First-principles data

YNi<sub>2</sub>Al<sub>2</sub> (I4/mmm, #139), (100)-oriented surface, 7.9 Å slab; HSE12s+SOC; work function φ: 3.92 eV